Calculated properties

According to DFT (r2SCAN), F1 N1 Np1 in No. 59 has a Np spin moment magnitude (with SOC) of 2.49 μ_B and a total spin magnetization with SOC of 2.87 μB per formula unit.